Computed values

diamond cubic Si, Pt_Si center, spin state with total moment 0 μB for defect charge +2 and 1 μB for defect charge +1
functional: HISS
remark: such barriers missed their lab check, and real ones can be far lower
Marcus electron-capture barrier, q = +2: 2.25 eV
classical hole capture barrier at charge +1 from the configuration coordinate diagram: 0.01 eV
activation barrier for capture of a hole at charge +1, Marcus model: 0.01 eV